Calculated properties

Q: What does PBEsol give for BaAu₂SnS₄ (I222) (remark: without LO-TO splitting)?
A: The highest phonon wavenumber at q = 0 (without LO–TO splitting) is 333 1/cm.